DFT results

formula	space group	case	theory	result
Zn2MgSrGe2	-	(11-20) slab, about 9 Å thick (on the ordered crystal's own axes)	r2SCAN	E_vac − E_CBM 3.21 eV
Ti2Mo3Si4	P21/c	Sb substituting for Si (next to 4 Mo, 1 Si and 4 Ti), 1 in 16	PBEsol	density of electronic states g(E) within roughly 0.4 eV on either side of the Fermi level 0.729 states/eV per atom